Simulation summary

With DFT-r2SCAN, we obtain for Cd on In's site next to P on In's site in zinc-blende InP (F-43m) (charge -1) (remark: such values missed their lab check, which had only other elements; one k-point can split like atoms by about 0.3 eV) a P 2p initial-state CLS (binding-energy scale, perfect-crystal reference) of one atom at a distance of 1.2 Å from the defect centre of 0.14 eV, a P 2p initial-state CLS (binding-energy scale, perfect-crystal reference) of one atom at a distance of 1.7 Å from the defect centre of 1.21 eV, a P 2p initial-state CLS (binding-energy scale, perfect-crystal reference) of one atom at a distance of 2.6 Å from the defect centre of 0.36 eV, a P 2p initial-state CLS (binding-energy scale, perfect-crystal reference) of one atom at a distance of 3.0 Å from the defect centre of -0.82 eV, an In 3d initial-state CLS (binding-energy scale, perfect-crystal reference) of one atom at a distance of 3.3 Å from the defect centre of -0.24 eV and a P 2p initial-state CLS (binding-energy scale, perfect-crystal reference) of one atom at a distance of 3.5 Å from the defect centre of 0.41 eV.
Calculations on a Ge dangling bond (back-bonds to two Ge and one Si) near the interface of SiO2 on strain-relaxed Si0.25Ge0.75(001) (0.5 Å into the Si0.25Ge0.75 from interface 2, total charge 0, reaction: Ge• + NH3 → Ge-NH2 + H) with r2SCAN + transition-state theory with a kT/h prefactor (remark: one path at one site in one model; the bonds that change differ from those named; the released atom ends up bonded, not free; not checked against measurements) yield a log10 of the reverse-reaction rate per second with zero-point vibrational energy correction, 125 °C of 8.7 and a log10 of the reverse-reaction rate per second with zero-point vibrational energy correction, 400 °C of 10.7.
Calculations on Zn diffusion along the Σ13 (31-40)[0001] symmetric tilt grain boundary in hcp Ru with DFT-r2SCAN (remark: this method missed its lab check) yield an energy change on segregation from the lowest-energy site in bulk Ru (negative if energetically favourable) of -0.76 eV.
With PBEsol on HSE06 geometries, we obtain for Ir_Ga in wurtzite GaN (No. 186) (charge 0, spin 1, about Cs symmetry, nucleus: Ga with 4 N at 1.93 to 1.96 Å, 3.2 Å from the atom with the most spin) a C_Q(⁶⁹Ga) of 3.36 MHz and a ∫(ρ↑ − ρ↓) dV over the atom's Voronoi cell of 0.005 electrons.
With PBEsol ΔSCF on r2SCAN+rVV10 geometries, we obtain for a C atom (bonded to O and 2 C, and to O of the surface) of intact adsorbed hexafluoroacetylacetone (enol) on fluorinated m-HfO2(001) with 7.6 bridging F/nm² (surface concentration Γ = 0.95 nm⁻²) (remark: its lab check passed, but had no case like this; one of several forms of this termination; the surface is metastable, as it has a lower form; at best metastable, as a reacted form is lower) an E_B(C 1s) (adsorbate-free surface E_vac = 0, calibrated to one experimental line) of 294.60 eV.
With r2SCAN-D4//ωB97X-D3(BJ), we obtain for the gas-phase ion-pair formation e⁻ + WOCl4(py) → WOCl4⁻ + pyridine⁺ + e⁻ (py: pyridine) (remark: not checked against measurements) a 0 K thermochemical threshold energy of 6.43 eV.
With DFT-PBEsol, we obtain for perovskite CaTiO3 with 1 In and 1 Nb both substituting for Ti per 8 formula units (lowest-energy configuration found, zero stress, space group P1, pseudocubic axes a ≤ b ≤ c, single-domain response at 0 K and constant strain) (remark: the same calculation in r2SCAN+rVV10 missed its lab check; the cell is polar, so this may be a frozen ferroelectric's response; r2SCAN+rVV10 overestimates undoped CaTiO3's permittivity) a lowest principal static dielectric constant of 81.3, a middle principal value of the diagonalised static permittivity tensor of 118 and an ε_static (largest eigenvalue) of 221.
Calculations on Ga_Zr-V_O in monoclinic ZrO2 (charge 0, spin 1/2, on the O site with 3 Zr at a mean 2.09 Å, about C1 symmetry, nucleus: O with 4 Zr at 2.11 to 2.28 Å, 4.97 Å from the atom with the most spin) with PBEsol on HSE06 geometries (remark: this charge is never the stable one) yield an a_iso(¹⁷O) of -5.86 MHz, a ¹⁷O anisotropic hfi parameter (A∥ − a)/2 of -1.01 MHz, a ¹⁷O quadrupole coupling constant of -0.72 MHz and a ∫(ρ↑ − ρ↓) dV over the atom's Voronoi cell of 0.008 electrons.
With optB88-vdW//rev-vdW-DF2, we obtain for a layer of adsorbed CN on aluminum-terminated Ni2Al3 (10-11) (in-plane cell area 1.21 nm²) (remark: not checked against measurements) an adlayer formation energy per adsorbate at 0.8 nm⁻², from CH4(g), NH3(g) and H2(g) of 1.48 eV, an adlayer formation energy per adsorbate at 4.1 nm⁻², from CH4(g), NH3(g) and H2(g) of 1.68 eV, an adlayer formation energy per adsorbate at 5.8 nm⁻², from CH4(g), NH3(g) and H2(g) of 1.82 eV and an adlayer formation energy per adsorbate at 8.3 nm⁻², from CH4(g), NH3(g) and H2(g) of 2.13 eV.
Calculations on a Cl atom (in Cl3Ti; bonded to Ti; Cl-Ti 2.19 Å) of the adsorbed product of the step TiCl4 → TiCl3* + Cl* on bare Ge(100), with buckled dimers (p(2×2)) (coverage 0.78 per nm²) with r2SCAN on r2SCAN+rVV10 geometries (remark: the product may have lower forms; less sure, as electrons probably drifted into a level that the hole pulls down) yield a Q_Bader of Cl (final state, incl. core-hole charge) of 0.05 e and an adsorbate's uptake of Bader electrons in response to core ionisation (overstates the charge transfer) of 0.37.
With HSE06 ΔSCF on r2SCAN+rVV10 geometries, we obtain for a C atom (bonded to 2 O and C, and to O of the surface) of intact adsorbed acetic acid on hydroxyl-terminated alpha-Al2O3(1-102) with 4.1 terminal and 4.1 bridging OH groups per square nanometer (surface concentration Γ = 0.82 nm⁻²) (remark: not checked against measurements; a bond of the surface opens) a ΔE_B(C 1s) relative to C coordinated by 2 O and one C in AcOH gas of -0.70 eV.
Calculations on interstitial Na near the interface of SiO2 on Si3N4 (1.6 Å into the amorphous SiO2 from interface 2, bonded to 3 O at charge +1, Fermi level at the VBM of amorphous Si3N4, against bcc Na) with DFT-r2SCAN (remark: one site in one model; not checked against measurements) yield a ΔE_f, charge state +1 of -2.80 eV.
Calculations on an In atom (bonded to 5 O; 3.20 Å from the defect) at an O vacancy (charge +2; the missing O was bonded to 2 In and 1 Ga; nearest metals Ga at 2.1 Å, In at 2.3 Å, In at 3.2 Å, In at 3.2 Å and Zn at 4.0 Å) in amorphous InGaZnO4 with a low mass density of 4.75 g cm⁻³ with DFT-r2SCAN (remark: not checked against measurements; a learned potential made the glass; includes a lasting rearrangement of the glass; without the cell's charged background, about 0.2 eV higher per unit of positive charge; with the core hole its sign may differ) yield an In 1s binding energy shift without final-state effects, relative to the In average in the defect-free film of -0.14 eV and an initial-state In 1s core-level binding energy shift relative to the same atom in the defect-free structure of 0.01 eV.
With RPBE, we obtain for Si_Al at the (112)[1-10] symmetric tilt grain boundary in θ-CuAl2 (one solute per 0.83 nm² of boundary area) (remark: not checked against measurements; the fracture surfaces are metastable) a free-surface minus interface segregation energy per solute atom (Rice-Wang, negative = embrittling), with the solute at its as-cleaved surface site of -0.31 eV.
Calculations on β-Si3N4(0001) terminated with 6.0 OH and 6.0 NH per nm², at an adsorbed HF coverage of 2.7 per nm² (surface area of 1.50 nm² per cell) with rev-vdW-DF2//r2SCAN+rVV10 (remark: a rebuilt layer, which a real surface needn't reach; the starting surface has a lower form) yield a ΔV_vac relative to the unmodified surface, referenced to the bulk-like potential in the slab interior of -1.16 eV.
With HSE06 on r2SCAN geometries, we obtain for an O atom (bonded to 3 In and 1 Zn; 2.79 Å from the defect) at interstitial H (charge +1; as a hydroxyl; nearest metals Zn at 2.3 Å, Zn at 2.4 Å, Zn at 2.6 Å, In at 2.8 Å and Zn at 3.0 Å) in a-InGaZnO (In:Ga:Zn = 5:1:3) (remark: such values missed their lab check; a learned potential made the glass) a ¹⁷O quadrupolar coupling constant C_Q of 1.90 MHz.
Calculations on the reaction Si-H + HBr → Si-Br + H2 of one molecule with one Si-H bond in a-SiC:H (42 at.% H, Si40C44H60) (at one 1.48 Å bond picked as typical, with the attacked Si bonded to 1 H, 1 C and 2 Si, and the leaving H to 1 Si, in the product) with r2SCAN+rVV10 (remark: the glass is a bond-switching model) yield a Si–Br distance (attacked atom to the molecule's Br) of 2.28 Å.
Calculations on F diffusion along the Σ3 (110) twist grain boundary in bcc Mo with RPBE (remark: the same calculation in r2SCAN missed its lab check) yield a diffusion barrier of interstitial F along [1-12] of 0.54 eV and a diffusion barrier of interstitial F along [1-1-1] of 0.63 eV.
With PBE0-D3(BJ) on a saddle from the learned potential OrbMol-v2, we obtain for the gas-phase protolysis NbH3Cp2 + N2H4 → NbH2(NH2NH)Cp2 + H2 (remark: not checked against measurements; DFT didn't confirm this saddle) a singlet TS electronic energy with respect to the isolated reactants of 197.0 kJ mol⁻¹.
Calculations on the recoil ejection of NH2 from the surface of (100)-oriented TiN with 5.6 × 10¹⁴ hydrogen atoms/cm² added to its bare surface (NH2 recoiling as a unit along the outward normal, bound to the surface by 2 N–Ti bonds, its N initially 0.71 Å below the uppermost atom, 0.71 nm² supercell at 0 K) with DFT-r2SCAN yield a mean N–Ti anchoring bond length, pre-kick of 2.19 Å, a mean d_N-H within the group before the kick of 1.02 Å, a Σq_Bader of the group before the kick of -0.61 e, a QTAIM charge of the kicked N atom prior to the kick of -1.39 e and a mean Bader charge ⟨q_Ti⟩ of its bonding partners before the recoil of 1.77 e.
With DFT-HSE06, we obtain for Al on Si's site next to Mg on Si's site in 4H-SiC (P63mc) (in its lowest form at each charge) (remark: the spin is unsure; not checked against measurements) a minimum principal component of the elastic dipole tensor, charge state -1, Fermi level at the valence band maximum (positive for expansion) of 13.0 eV, a P_2 (principal elastic dipole components ordered P_1 ≤ P_2 ≤ P_3, positive = expansive), q = -1, E_F = E_VBM of 16.7 eV and a largest principal value of the elastic dipole tensor in charge state -1 with the Fermi level at the VBM (positive for lattice expansion) of 19.4 eV.
With DFT-r2SCAN, we obtain for C_O-Cu_i in alpha-quartz SiO2 (spin magnetic moments of 1 and 2 μB in charge states +2 and +1, respectively) (remark: may be a broken-symmetry spin state; the spin is unsure; one vibration describes it poorly; such values missed their lab check) a Huang–Rhys factor S for relaxation in charge state +2 from the geometry of charge state +1 of 39, a ħω_eff, charge state q = +2, along the +2/+1 configuration coordinate of 14 meV, a Huang–Rhys factor S for relaxation in charge state +1 from the geometry of charge state +2 of 61, a ħω_eff, charge state q = +1, along the +2/+1 configuration coordinate of 12 meV and a free-to-bound emission linewidth at 0 K (electron capture in charge state +2) of 0.52 eV.
With DFT-r2SCAN, we obtain for a silicon vacancy near the interface of HfO2/SiO2 on the (110) surface of Si (6.5 Å into the Si from interface 4, the lower (110) face of Si against SiO2, at a site bonded to 4 Si, Fermi level at the VBM of Si, against Si) (remark: one site in one model; not checked against measurements) a ΔE_f, charge state 0 of 3.95 eV.
Calculations on a surface C atom (bonded to H and 3 C; 0.1 Å above the adsorbate-free surface's top heavy atom) beside reacted MeOH (split into CH3O (on C) and H (on C)) on bare diamond(100), with symmetric dimers (2×1) (coverage 0.99 per nm²) with r2SCAN+rVV10 (remark: other products may be lower) yield a carbon–hydrogen bond length of 1.09 Å, a d_min(C–C) of 1.53 Å and a largest bonded C–C distance of 1.63 Å.